According to PBEsol, In2Ga3AlP6 (space group P-4m2) has a bulk modulus K of 78 GPa.
According to N12, C1 In1 Sc1 Ti2 (space group P4/mmm) has a lowest optical-branch frequency at the BZ center (negative for an imaginary mode) of 145.2 cm⁻¹.